crystal & symmetry & system & theory & work function [eV] \\
\hline
D022 MoNi3 & I4/mmm & (100) surface, 7.1 Å film & HISS & 4.85 \\